Computed values

| formula | space group | case | theory | calculated band gap [eV] |
|---|---|---|---|---|
| Sc2V2GeSi | P4mm | +2% uniaxial strain parallel to [100] | DFT-LDA | 0.0 |